Computed values

| Formula | Space group | Case | Theory | Remark | Result |
|---|---|---|---|---|---|
| amorphous multicomponent oxide with In, Ga and Zn cations in a mole ratio of 2:1:3 | - | O atom (neighbours Zn at 1.90 Å (which has 4 O), Zn at 1.93 Å (4 O), In at 2.11 Å (6 O)), pristine, quenched model 4, 1 eV broadening, energies calibrated against the measured ZnO peak | LAK with a full core hole on r2SCAN geometries | not checked against measurements; a learned potential made the glass | O K-edge XAS peak cross-section (1st of 3 peaks) 0.84 Mb; maximum cross-section σ_max of O K-edge absorption peak 2 of 3 0.94 Mb; O K-edge XANES peak cross-section (peak 3 of 3) 0.34 Mb |
| Cu2Al3 | P-3m1 | off-center Cl on Al's site, the 1a Al site | PBEsol | not checked against measurements; a lower pair with a displaced host atom isn't counted; only metastable, as the same atoms are lower as a pair | E_f − E_f,min for Cl sites, Cu-rich limit bounded by zero native defect formation energy 0.48 eV |
| isolated Al atom on a WS2 monolayer under 3% in-plane biaxial tensile strain | - | - | rev-vdW-DF2 | the same calculation in r2SCAN+rVV10 missed its lab check on metal adatoms | adsorption energy relative to the free atom (negative = bound) -1.449 eV |
| hydrogenated a-C containing 36 atom % H (C96H54 supercell) | - | reaction C=C + HBr → C(Br)-CH of one molecule with one C=C bond, at one 1.37 Å bond picked for a low product, with the attacked C bonded to 1 H and 2 C, and the double bond's other C to 3 C at angles of 108° and 127° to the bond | rev-vdW-DF2 on r2SCAN+rVV10 geometries | barely checked against measurements; the glass is a bond-switching model; probably about 0.2 eV too low, to judge by coupled cluster on molecules; the highest of 2 saddles | E(TS) − E(free molecule) − E(empty glass) 1.21 eV |
| alpha-cristobalite SiO2 (101) surface carrying 4.9 × 10¹⁴ single silanols/cm² | - | band of the bend of OH bonded to Hf (the lower in wavenumber of 2 such; one mode per cell) at the reacting site after the step O-Hf(NEtMe)(OH)2* + H2O → O-Hf(OH)3* + HNEtMe (earlier: Hf(NEtMe)4 binds at O-H and loses NEtMe as HNEtMe, then H2O replaces the grafted group's NEtMe with OH, releasing HNEtMe (twice)), 1.6 nm² supercell | PBEsol | not checked against measurements; the product may have lower forms; less sure, as it couples to atoms that were held | IR intensity per cell with the field normal to the surface 0.9 km/mol |
| dimerized Si(100)-(2×1) with one terminal Si-H bond per dimer atom | - | etch step (*Si)2(*SiH)Si(NH2) + HCl(g) → (*Si)2SiCl(NH2) + *SiH2 (HCl breaking the Si-Si dimer bond), 1.18 nm² supercell | r2SCAN+rVV10 | not checked against measurements; a proton is already shared or passed in the adsorbed state | ΔE_ads prior to reaction (< 0 when bound) -0.65 eV |
| a-HfO2 surface, F surface density 6.7 nm⁻² | - | etch step *HfF4 + HCl(g) → *HfF4-Cl + H (on 1 O), where Cl is shared with Hf (HCl splitting its H-Cl bond), site with one Hf atom initially bonded to three O (1.96, 2.03, 2.03 Å) and four F (2.16, 2.18, 2.25, 2.43 Å), 1.19 nm² surface cell | rev-vdW-DF2//r2SCAN+rVV10 | not checked against measurements; one patch of a glass that a learned potential made; one site of one small amorphous model; the surface is metastable, as it has a lower form | ΔE_ads before reaction (negative if bound) -0.58 eV |
| 4H-SiC(000-1):H (1 ML, one H per top C atom) | - | etch step (*Si)3CH + OH(g) → (*Si)3C• + H2O(g) (OH• taking H), surface unit cell of 0.98 nm² | HSE06-D3(BJ)//r2SCAN+rVV10 with a CCSD(T) cluster correction | not checked against measurements; on the hexagonally stacked one of this polytype's two terraces | overall reaction energy, separated reactants to separated products -0.81 eV; E(adsorbed products) − E(separated reactants) -1.08 eV; desorption energy (E_des) of the gas-phase product 0.27 eV |
| an intermediate of the gas-phase ligand exchange TaBr5 + Al(N(CH3)2)3 → Ta(N(CH3)2)Br4 + Al(N(CH3)2)2Br | - | singlet, with both the old and the new bonds | ωB97X-D3(BJ) | - | distance between the Ta and Br atoms whose bond is broken in the reaction 2.67 Å; Ta–Br Mayer BO (bond cleaved in the reaction) 0.67; distance between the Al and N atoms whose bond is broken in the reaction 1.98 Å; Al–N Mayer BO (bond cleaved in the reaction) 0.57; Ta–N distance (bond formed in the reaction) 2.22 Å; bond order (Mayer) of the Ta–N bond formed on going from reactants to products 0.66 |
| gas-phase silylation Mo(CH2CHCH2)Cp(CO)2 + SiH2Cl2 → Mo(SiHCl2)Cp(CO)2 + CH3CHCH2 | - | - | transition-state theory with Eckart tunneling on PW6B95-D3(BJ)//ωB97X-D3(BJ) | not checked against measurements; part of the path wasn't followed, so the barrier may be higher | log10 of the bimolecular rate constant in cm³/(molecule·s) at 100 °C (high-pressure limit) -27.6; log10 of the bimolecular rate constant in cm³/(molecule·s) at 200 °C (high-pressure limit) -24.9; log10 of the bimolecular rate constant in cm³/(molecule·s) at 300 °C (high-pressure limit) -23.1; log10 of the bimolecular rate constant in cm³/(molecule·s) at 400 °C (high-pressure limit) -21.8 |
| stibnite Sb2S3 | - | calcium on the antimony site (Ca_Sb), Wyckoff 4c, CN = 6 (S), d_avg = 2.84 Å | r2SCAN+rVV10 with HSE06 band edges | a lower state may be missing; this method missed its lab check | maximum stable charge state, q_max 1 e; lowest stable charge state q -1 e |
| Ru/o-ZrO2/Ru stack in short circuit ((001)-oriented Pca2_1 film, (0001)-oriented metal) | - | 8 cation planes thick, hcp Ru strained to fit the film, abrupt single-domain model, polarization counted from cubic fluorite, polarized from bottom to top, with one O moved from the film's outermost layer into the electrode at the top interface, one per 80 Å², neutral cell | PBEsol on r2SCAN+rVV10 geometries | the same calculation in r2SCAN+rVV10 missed its lab check; the electrode is strained by up to 5.5%; includes a slide or shear of the stack | energy to transfer that O atom into the electrode 3.99 eV |
| the reaction chd* → cyclo[CH2CHCHCHCHCH]* + H* on Ir(111) precovered with 6.8 Cl per nm² | - | 1.03 nm² cell, chd: 1,3-cyclohexadiene | rev-vdW-DF2 | the barrier may be too high, as the path starts above the reactants' lowest state; the layer rearranges into a higher form than its reference, and a lower one may exist | stretched C-H bond length in the TS geometry (bond breaking) 1.48 Å; magnitude of the imaginary vibrational wavenumber at the saddle point, slab kept rigid 700 cm^-1; Q_ads^TS (Bader, net) 0.20 e; ZPE correction to the forward barrier -0.13 eV |
| reactant complex of the gas-phase protolysis MoH2(EtCp)2 + HI → MoH(EtCp)2I + H2 | - | spin-zero state | ωB97X-D3(BJ) | - | entropy with respect to the infinitely separated reactants (298 K, 1 bar) -143.4 J/(mol K); sum of Hirshfeld charges on the atoms of the first reactant 0.10 e |
| V/N co-substituted polar orthorhombic ZrO2, V at 12.5% of the cation sublattice and N at 6.25% of the anion sublattice | - | stress-free boundary conditions, one quasirandom Zr28V4O60N4 simulation cell, whole-cell polarization switching that swaps polar and spacer layers | r2SCAN | not checked against measurements; the polar phase is strongly distorted; a more distorted form of the stress-free polar phase is lower | energy barrier to polarisation reversal, ΔE_b 19.9 meV per formula unit; energy of the switched state referenced to the as-built state, dopants staying on the same sites 19.3 meV per formula unit; P_sp (half the switching charge along c) 29.0 μC/cm2 |
| h-BN | P63/mmc, #194 | pair made of boron on the nitrogen site and boron on the nitrogen site (B_N–B_N), at the measured lattice, charge +1, spin 1/2, about Cs symmetry, nucleus: B with 1 N at 1.33 Å and 2 B at 1.56 to 1.57 Å, 1.56 Å from the atom with the most spin | DD-PBE0 on HSE06 geometries | - | ¹¹B isotropic HFCC -8.52 MHz; A_dip(¹¹B) (A∥ = A_iso + 2A_dip) 6.22 MHz; e²qQ/h for ¹¹B -4.08 MHz; Voronoi spin population of the atom 0.131 electrons |
| free-standing 6-cation-layer (01-11) slab of hexagonal P-3m1 La2O3 | - | Miller-indexed on a 3.9 × 3.9 × 6.1 Å cell, 2×1 surface supercell, 2 × (O added as peroxide) on each face per 55 Å² cell | one-shot HSE06 on r2SCAN+rVV10 orbitals and geometries | not checked against measurements | surface formation energy (mean of both faces, relative to the crystal and free O2 at 0 K) 0.51 J/m²; energy with respect to hexagonal bulk (P-3m1) and isolated O2 molecules at 0 K 145.1 meV per cation; ΔE_rxn for bare film + O2 → surface peroxide, per O added (negative if exothermic) -0.280 eV; IP − IP_bare (each from the bulk valence band edge and averaged over both faces) 0.94 eV |
| monoclinic Ga2O3 | - | pair made of germanium on the gallium site and carbon on the oxygen site (Ge_Ga–C_O), charge 0, spin 1/2, on the Ga site with 4 O at a mean 1.84 Å and the O site with 3 Ga at a mean 1.87 Å, about C1 symmetry, nucleus: O with 1 Ge at 1.81 Å and 3 Ga at 2.03 to 2.22 Å, 2.96 Å from the atom with the most spin | HSE06 | - | Fermi contact hyperfine coupling a_iso of ¹⁷O -6.50 MHz; uniaxial hyperfine constant b of the oxygen-17 nucleus (A∥ = a + 2b) -1.94 MHz; nuclear quadrupole coupling constant of ¹⁷O -4.48 MHz; η_Q 0.23; Voronoi spin population of the atom 0.010 electrons; s-orbital spin population in the atom's PAW sphere 0.001 electrons |
| amorphous multicomponent oxide with In, Ga and Zn cations in a mole ratio of 1:1:2 | - | O atom (bonded to 1 In and 3 Zn; 3.28 Å from the defect) at interstitial H (charge +1; as a hydroxyl; nearest metals Zn at 2.3 Å, Zn at 2.4 Å, Ga at 2.8 Å, Zn at 3.1 Å and Ga at 3.2 Å) | LAK on r2SCAN geometries | such values missed their lab check; a learned potential made the glass | ¹⁷O quadrupole coupling C_Q (eQV_zz/h) -2.24 MHz |
| oxygen interstitial (O_i) in amorphous Ga-Zn oxide with Ga:Zn = 1:5 | - | per-site values, averaged | HISS | a learned potential made the glass; not checked against measurements; it may sooner change its charge at some sites; a lower hop is often missed | lowest single-hop barrier (charge -2, the spare oxide ion moves on) 0.91 eV |
| amorphous In-Ga-Zn oxide (In:Ga:Zn = 2:3:1) | - | O atom (bonded to 3 In and 1 Ga; to 2 In and 1 Ga without the defect; 2.76 Å from the defect) at interstitial H (charge -1; as a hydroxyl; nearest metals Ga at 2.5 Å, In at 2.7 Å, In at 2.8 Å, In at 3.0 Å and Ga at 3.0 Å) | HSE06 on r2SCAN geometries | such values missed their lab check; a learned potential made the glass; it may ionize in a larger cell; metals trap two of the electrons, and in HSE06 such forms are almost never as stable as charge +1 | ¹⁷O quadrupole coupling C_Q (eQV_zz/h) -3.07 MHz |
| ZrSiO4 | I41/amd | La on Zr's site next to a vacancy of O, charge +2, spin 1/2, about C1 symmetry, nucleus: O with 1 Si at 1.65 Å and 2 Zr at 2.12 to 2.88 Å, with the most spin | r2SCAN on HSE06 geometries | the defect's images may have set the spin's place; in a test radical the isotropic part was over 25% off the all-electron value | Fermi contact hyperfine coupling a_iso of ¹⁷O -78.0 MHz; uniaxial hyperfine constant b of the oxygen-17 nucleus (A∥ = a + 2b) -82.8 MHz |
| amorphous In-Ga-Zn oxide (In:Ga:Zn = 3:2:1) | - | O atom (bonded to 3 In; to 4 In without the defect; 3.14 Å from the defect) at interstitial H (charge -1; as a hydroxyl; nearest metals Ga at 2.5 Å, Ga at 2.6 Å, Ga at 2.6 Å, In at 2.8 Å and In at 2.8 Å) | r2SCAN | such values missed their lab check; a learned potential made the glass; it may ionize in a larger cell; metals trap two of the electrons, and in HSE06 such forms are almost never as stable as charge +1; includes a lasting rearrangement of the glass | ¹⁷O quadrupole coupling C_Q (eQV_zz/h) 3.54 MHz; asymmetry parameter η of the electric field gradient tensor 0.87 |
| wurtzite AlN | P63mc | B on Al's site next to a vacancy of Al, charge -1, spin 1, about C1 symmetry, nucleus: N with 3 Al at 1.87 Å, 3.49 Å from the atom with the most spin | r2SCAN on HSE06 geometries | in a test radical the isotropic part was over 25% off the all-electron value | isotropic part of the nitrogen-14 hyperfine tensor 23.4 MHz; ¹⁴N anisotropic hyperfine constant b (A∥ = a + 2b) 16.4 MHz |